First-principles data

compound & symmetry & system & functional & near-Fermi-level density of states (DOS, window half-width ≈ 0.2 eV) [states/eV per atom] & average electron speed at the Fermi level [10⁵ m/s] \\
\hline
TiAgGa$_2$ & P4/mmm & in the unit cell of ZrAgGa$_2$ & PBEsol & 0.488 & 4.616 \\